Relaxed structures from a DFT study of a Ga dangling bond (backed by three As) near the interface of Al2O3 on In0.5Ga0.5As(110)

They can include metastable forms and reference structures, such as a clean host or a free molecule. Learned potentials proposed many of the starting structures, and made any amorphous part.

A reaction's end (Al60As54Ga30H5In24O91, net moment 1 μB), relaxed in r2SCAN:
264
Lattice="11.849 0 0 0 12.4576 0 0.4713 -0.3127 30.4117" pbc="T T T"
As 1.661 4.138 0.105
As 1.622 8.245 0.161
As 7.344 8.278 0.165
As 1.636 -0.004 0.291
As 7.81 4.163 0.432
Ga 3.094 6.209 0.462
Ga 9.064 1.918 0.642
Ga 8.88 6.474 0.659
Ga 8.918 10.04 0.725
Ga 2.779 2.112 0.826
Ga 2.737 10.308 0.78
As 7.72 12.292 0.781
H 8.538 12.322 2.058
In 0.224 4.139 2.32
In 0.274 8.229 2.418
In 6.11 4.18 2.489
As 10.437 6.209 2.54
In 6.049 8.224 2.452
In 0.166 12.366 2.474
As 10.491 2.041 2.615
As 4.458 2.126 2.598
As 4.427 6.177 2.561
As 10.444 10.249 2.625
As 4.395 10.268 2.583
In 5.843 12.403 2.672
As 1.694 4.125 4.544
Ga 9.01 2.027 4.632
As 7.667 4.111 4.605
Ga 3.123 6.16 4.638
Ga 9.04 6.19 4.617
As 1.741 8.224 4.601
As 7.637 8.246 4.565
Ga 8.997 10.318 4.64
As 1.728 12.402 4.602
As 7.611 12.407 4.64
Ga 3.062 2.059 4.664
Ga 3.067 10.313 4.67
In 0.119 4.098 6.643
In 0.127 -0.05 6.675
In 6.049 -0.043 6.741
As 4.447 2.032 6.723
As 10.373 2.018 6.701
In 6.071 4.094 6.699
As 4.465 6.16 6.705
As 10.371 6.171 6.703
In 0.115 8.244 6.654
In 6.061 8.236 6.667
As 4.47 10.321 6.698
As 10.374 10.33 6.689
As 1.704 4.101 8.748
Ga 3.079 6.168 8.746
As 1.713 8.246 8.741
Ga 3.081 10.32 8.739
As 1.723 -0.055 8.76
As 7.661 -0.049 8.799
Ga 3.076 2.034 8.79
Ga 9.03 2.024 8.79
As 7.655 4.086 8.797
Ga 9.017 6.166 8.786
As 7.657 8.242 8.755
Ga 9.011 10.326 8.75
In 11.977 -0.055 10.84
As 4.461 6.149 10.796
In 6.057 8.22 10.831
In 11.97 8.242 10.826
As 4.485 10.315 10.771
As 10.37 10.322 10.809
In 6.041 -0.035 10.857
As 4.441 2.023 10.874
As 10.381 2.024 10.875
In 6.068 4.082 10.891
In 11.988 4.086 10.857
As 10.377 6.158 10.874
Ga 3.115 6.146 12.847
Ga 3.141 10.299 12.816
Ga 8.938 10.33 12.819
As 1.757 -0.097 12.912
As 7.634 -0.015 12.93
As 1.759 4.075 12.934
As 1.759 8.231 12.88
As 7.621 8.227 12.938
Ga 3.119 1.999 12.979
Ga 9.014 2.044 12.96
As 7.62 4.108 13.024
Ga 9.014 6.169 12.957
In 11.82 -0.111 14.822
As 10.275 10.261 14.846
As 4.625 10.399 14.823
In 11.954 8.298 14.912
As 10.419 2.032 15.033
In 12.044 4.067 15.028
As 10.445 6.146 15.02
As 4.397 6.155 14.951
In 6.027 8.185 15.037
As 4.462 2.004 15.122
In 6.282 0.038 15.179
In 6.038 4.083 15.159
Ga 2.811 10.376 16.38
Ga 2.655 6.461 16.655
As 1.58 -0.027 16.934
Ga 8.906 10.212 16.896
Ga 2.798 2.101 16.972
As 7.95 3.782 17.035
Ga 9.041 5.982 17.049
As 1.447 8.542 17.148
As 7.582 8.026 17.169
As 7.805 -0.078 17.322
As 1.507 4.308 17.3
Ga 9.646 1.753 17.425
H 5.71 11.608 17.953
O 4.765 11.475 18.243
H 4.414 -0.063 18.293
H 7.177 3.978 18.326
O 3.559 6.623 18.333
O 10.313 9.994 18.282
O 10.94 2.842 18.504
O 3.43 1.38 18.916
O 9.982 5.535 18.901
O 10.453 0.521 19.041
O 4.963 4.044 19.149
Al 11.375 4.468 19.169
Al 10.936 11.355 19.211
Al 2.051 0.119 19.328
Al 3.768 5.262 19.406
O 5.115 9.043 19.481
Al 3.843 7.836 19.584
Al 7.025 8.441 19.598
Al 9.726 9.09 19.717
O 8.045 9.866 19.68
O 0.744 11.18 19.74
O 8.748 7.65 19.887
Al 11.187 1.844 20.013
Al 4.023 2.652 20.007
Al 4.854 10.695 20.137
O 2.752 4.054 20.233
O 3.137 11.262 20.223
O 6.365 11.563 20.199
O 1.117 1.36 20.304
Al 8.984 6.019 20.28
O 2.264 8.339 20.349
O 5.951 2.276 20.4
Al 6.237 3.999 20.399
O 0.69 5.673 20.416
O 4.494 6.485 20.528
Al 1.848 10.084 20.534
O 7.328 5.384 20.553
O 11.277 8.534 20.657
O 10.926 3.604 20.799
O 10.055 10.743 20.766
Al 8.105 11.177 20.8
Al 6.373 0.688 20.852
Al 0.766 7.374 20.914
O 8.103 0.53 21.143
O 6.637 7.956 21.352
Al 1.655 4.588 21.516
Al 5.918 6.313 21.602
O 10.701 1.175 21.72
O 3.545 2.154 21.702
Al 1.863 1.774 21.839
O 5.424 4.479 21.919
O 9.804 5.929 21.905
Al 11.162 9.944 21.978
O 4.942 10.212 22.012
O 5.225 0.436 22.096
O 1.168 9.952 22.157
Al 9.048 1.401 22.278
Al 10.189 4.2 22.294
O 7.764 10.448 22.415
Al 6.396 9.278 22.502
O 8.742 3.127 22.648
O 1.134 3.187 22.559
O 2.616 5.431 22.723
O 0.551 7.055 22.716
O 1.425 0.48 22.993
Al 4.811 1.972 23.037
Al 10.613 7.142 23.029
Al 11.481 0.402 23.099
O 5.195 6.578 23.18
O 10.408 8.868 23.178
Al 4.741 11.582 23.201
O 11.025 11.226 23.308
Al 4.317 5.017 23.351
O 8.939 0.411 23.742
Al 1.957 9.655 23.717
O 11.125 4.38 23.764
O 2.876 8.167 23.815
O 6.439 1.947 23.915
Al 1.953 6.606 23.928
Al 7.941 11.357 23.965
Al 7.582 3.278 24.141
O 4.265 3.414 24.078
O 6.094 8.75 24.148
O 3.214 10.868 24.137
O 4.084 0.718 24.184
O 6.237 11.66 24.173
Al 0.459 2.986 24.347
O 11.178 1.544 24.401
Al 4.514 7.65 24.396
Al 2.346 0.565 24.524
Al 10.703 10.018 24.605
O 6.926 4.747 24.66
O 10.126 6.715 24.653
O 3.585 6.023 24.916
O 0.687 9.665 24.912
O 2.059 2.235 24.992
O 8.848 10.237 24.967
Al 5.964 0.614 25.297
Al 9.487 1.251 25.261
Al 11.23 5.332 25.302
O 8.811 2.896 25.373
O 0.901 6.394 25.407
Al 3.689 2.792 25.619
O 12.088 3.836 25.904
Al 6.545 8.528 25.867
O 7.701 0.432 25.973
Al 3.334 11.016 25.972
O 2.056 -0.218 26.061
O 7.513 7.026 26.055
O 4.814 8.183 26.117
Al 9.262 7.035 26.178
Al 6.848 5.32 26.286
O 4.94 11.484 26.311
O 5.015 1.802 26.36
O 10.765 10.319 26.373
Al 3.774 5.612 26.65
O 2.986 3.993 26.769
O 10.179 5.643 26.786
O 2.522 9.702 26.82
Al 0.65 9.947 26.77
Al 8.974 10.094 26.796
O 10.072 1.396 26.906
O 7.123 9.821 26.919
O 5.368 5.44 27.075
Al 8.977 3.053 27.172
Al 1.178 6.824 27.157
Al 1.321 3.671 27.312
O 9.441 8.371 27.305
O 2.898 6.964 27.44
O 7.728 4.32 27.488
Al 3.738 8.563 27.519
O 12.142 8.281 27.586
Al 7.919 0.338 27.742
Al 5.757 10.739 27.702
O 0.944 1.959 27.833
Al 1.761 0.303 27.855
O 0.73 5.287 27.971
O 0.496 11.441 27.965
O 9.07 11.458 27.99
Al 4.967 1.218 28.106
O 6.28 -0.122 28.319
O 3.402 0.553 28.253
Al 11.086 1.844 28.256
O 8.017 1.996 28.274
O 10.403 3.497 28.327
Al 10.845 5.207 28.374
O 4.729 9.59 28.484
Al 10.665 8.255 28.635
Al 10.723 11.473 28.794
Al 6.939 3.337 28.863
O 5.417 2.585 29.049
O 10.507 6.611 29.365
O 10.706 0.693 29.511
O 10.584 9.81 29.502
H 4.644 5.91 29.734

A reaction's end (Al60As54Ga30H5In24O91, net moment 1 μB), relaxed in r2SCAN:
264
Lattice="11.849 0 0 0 12.4576 0 0.4713 -0.3127 30.4117" pbc="T T T"
As 1.662 4.123 0.135
As 1.635 8.226 0.188
As 7.362 8.27 0.183
As 1.635 12.423 0.316
As 7.821 4.151 0.431
Ga 3.103 6.186 0.486
Ga 9.077 1.907 0.645
Ga 8.9 6.465 0.664
Ga 8.941 10.039 0.726
Ga 2.739 10.29 0.826
As 7.732 12.286 0.8
Ga 2.765 2.086 0.851
H 8.539 12.302 2.082
In 0.233 4.122 2.347
In 0.287 8.213 2.441
In 6.127 4.158 2.499
In 6.066 8.205 2.471
In 0.179 12.349 2.502
As 10.496 2.024 2.63
As 4.464 2.11 2.615
As 4.444 6.156 2.583
As 10.448 6.194 2.556
As 4.412 10.248 2.619
As 10.456 10.234 2.641
In 5.85 12.39 2.694
As 1.705 4.104 4.572
As 7.678 4.089 4.621
Ga 9.051 6.169 4.633
As 1.754 8.204 4.629
As 7.647 8.223 4.587
As 1.743 12.384 4.631
Ga 3.078 2.041 4.689
Ga 9.017 2.002 4.651
Ga 3.139 6.139 4.662
Ga 3.082 10.292 4.707
Ga 9.009 10.294 4.655
As 7.618 12.383 4.663
As 10.381 1.991 6.726
In 0.129 4.072 6.668
In 6.084 4.071 6.718
As 4.476 6.135 6.734
As 10.384 6.147 6.72
In 0.132 8.221 6.686
In 6.072 8.211 6.691
As 4.477 10.294 6.744
As 10.386 10.305 6.706
In 0.139 12.382 6.701
In 6.059 -0.071 6.766
As 4.459 2.007 6.752
As 1.729 -0.089 8.79
As 7.669 -0.082 8.824
Ga 3.079 2 8.818
Ga 9.035 1.993 8.818
As 1.712 4.068 8.773
As 7.669 4.062 8.815
Ga 3.088 6.137 8.778
Ga 9.036 6.141 8.805
As 1.721 8.213 8.781
As 7.671 8.214 8.777
Ga 3.091 10.287 8.794
Ga 9.028 10.296 8.771
As 4.468 6.117 10.826
As 4.485 10.274 10.838
As 10.384 10.285 10.833
In 6.039 -0.076 10.877
In 11.99 -0.09 10.876
As 4.44 1.983 10.899
As 10.392 1.993 10.905
In 6.062 4.037 10.894
In 12.003 4.053 10.886
As 10.394 6.125 10.89
In 6.066 8.188 10.852
In 11.994 8.214 10.883
Ga 8.948 10.283 12.84
As 1.788 -0.119 12.933
As 7.651 -0.064 12.93
Ga 3.126 6.117 12.886
Ga 8.982 6.086 12.937
As 1.782 8.214 12.947
Ga 3.167 10.289 12.919
Ga 3.139 1.976 13.023
Ga 9.021 1.986 12.986
As 1.769 4.045 12.963
As 7.593 4.037 13.029
As 7.628 8.165 12.952
In 11.906 8.219 14.916
As 10.295 10.233 14.853
As 4.674 10.355 14.898
In 11.909 12.266 14.88
As 10.475 1.95 15.023
As 4.351 6.138 15.015
As 10.401 6.052 14.97
In 12.051 4.01 15.063
In 6.048 8.141 15.066
In 6.32 0.004 15.184
As 4.474 1.95 15.157
In 5.997 4.059 15.167
Ga 2.528 6.243 16.702
Ga 8.934 10.217 16.908
As 1.668 -0.174 16.962
Ga 2.833 1.959 17.046
As 7.927 3.789 17.009
Ga 9.041 5.977 17.036
Ga 3.454 10.614 16.952
As 7.607 8.022 17.175
As 1.509 4.084 17.343
As 0.755 7.747 17.321
As 7.818 -0.068 17.353
Ga 9.623 1.729 17.368
H 3.032 9.322 17.834
H 5.551 11.7 17.889
O 4.714 11.323 18.216
H 7.173 3.926 18.316
O 3.526 6.632 18.285
O 10.33 9.993 18.283
O 10.804 2.837 18.489
O 3.382 1.47 18.926
O 9.949 5.525 18.875
O 10.478 0.502 18.994
O 4.958 4.091 19.127
Al 11.339 4.453 19.145
Al 10.964 11.347 19.213
Al 2.104 0.141 19.334
Al 3.772 5.315 19.406
Al 3.825 7.903 19.477
O 5.181 9.021 19.505
Al 7.021 8.457 19.61
Al 9.723 9.104 19.72
O 8.049 9.881 19.671
O 0.76 11.172 19.752
O 8.747 7.664 19.867
Al 11.163 1.829 19.985
Al 4.015 2.708 20.001
Al 4.868 10.732 19.994
O 2.76 4.108 20.237
O 6.368 11.603 20.152
O 1.096 1.366 20.287
Al 8.973 6.035 20.262
O 2.248 8.372 20.3
O 3.155 11.302 20.258
O 5.943 2.321 20.388
Al 6.225 4.039 20.379
O 0.661 5.675 20.398
O 7.32 5.409 20.528
O 4.488 6.56 20.48
Al 1.881 10.115 20.558
O 11.247 8.543 20.674
Al 6.359 0.721 20.805
O 10.925 3.601 20.772
Al 0.752 7.39 20.849
O 10.056 10.764 20.76
Al 8.093 11.208 20.775
O 8.093 0.564 21.113
O 6.674 7.966 21.371
Al 1.64 4.618 21.502
Al 5.891 6.358 21.577
O 10.681 1.183 21.696
O 3.538 2.178 21.689
Al 1.854 1.797 21.811
O 5.399 4.526 21.888
O 9.804 5.94 21.878
Al 11.161 9.962 21.973
O 4.952 10.238 21.988
O 5.245 0.475 22.081
O 1.165 9.966 22.16
Al 9.032 1.42 22.262
Al 10.191 4.214 22.265
O 7.76 10.481 22.396
O 1.127 3.207 22.538
Al 6.388 9.306 22.484
O 8.741 3.149 22.633
O 2.603 5.452 22.714
O 0.551 7.075 22.68
O 1.419 0.505 22.972
Al 4.813 1.998 23.015
Al 10.615 7.167 22.994
Al 11.476 0.422 23.074
O 5.174 6.609 23.159
O 10.41 8.892 23.184
Al 4.751 11.603 23.155
Al 4.303 5.046 23.331
O 11.024 11.249 23.303
O 8.927 0.434 23.729
O 11.122 4.398 23.736
Al 1.951 9.682 23.714
O 2.867 8.195 23.816
O 6.437 1.979 23.91
Al 1.941 6.637 23.902
Al 7.933 11.378 23.947
Al 7.585 3.304 24.129
O 4.266 3.442 24.059
O 6.092 8.775 24.137
O 3.203 10.905 24.12
O 4.089 0.748 24.166
O 6.229 11.683 24.165
Al 0.455 3.005 24.317
O 11.171 1.565 24.378
Al 4.509 7.678 24.381
Al 2.352 0.58 24.494
O 10.119 6.729 24.622
Al 10.701 10.045 24.601
O 6.931 4.772 24.654
O 3.581 6.048 24.904
O 0.684 9.695 24.915
O 2.054 2.251 24.973
O 8.846 10.27 24.961
Al 9.487 1.273 25.243
Al 5.957 0.643 25.275
Al 11.222 5.354 25.27
O 8.814 2.919 25.362
O 0.893 6.417 25.388
Al 3.686 2.81 25.591
O 12.079 3.857 25.874
Al 6.541 8.55 25.851
O 2.062 -0.19 26.044
O 7.69 0.461 25.966
O 7.511 7.049 26.047
Al 3.332 11.034 25.951
Al 9.261 7.057 26.15
O 4.811 8.206 26.105
Al 6.845 5.343 26.28
O 4.93 11.503 26.311
O 5 1.818 26.351
O 10.761 10.34 26.377
Al 3.773 5.634 26.632
O 2.984 4.011 26.747
O 10.183 5.67 26.765
O 2.519 9.728 26.815
Al 0.649 9.967 26.765
Al 8.967 10.115 26.788
O 10.075 1.411 26.891
O 7.119 9.84 26.913
O 5.365 5.464 27.071
Al 1.177 6.839 27.136
Al 8.973 3.068 27.158
Al 1.316 3.689 27.268
O 9.441 8.387 27.29
O 2.894 6.984 27.43
O 7.724 4.336 27.484
Al 3.736 8.583 27.503
O 12.145 8.297 27.583
Al 7.904 0.354 27.729
Al 5.749 10.754 27.696
Al 1.758 0.336 27.811
O 0.938 1.988 27.818
O 0.734 5.296 27.953
O 0.495 11.478 27.959
O 9.061 11.479 27.989
Al 4.953 1.235 28.097
Al 11.08 1.867 28.242
O 6.27 -0.106 28.317
O 3.382 0.584 28.272
O 8.023 2.009 28.269
O 10.397 3.519 28.312
Al 10.847 5.225 28.349
O 4.728 9.599 28.48
Al 10.66 8.267 28.62
Al 10.717 11.493 28.782
Al 6.941 3.345 28.853
O 5.419 2.598 29.04
O 10.508 6.62 29.357
O 10.696 0.721 29.509
O 10.583 9.825 29.492
H 4.653 5.884 29.758
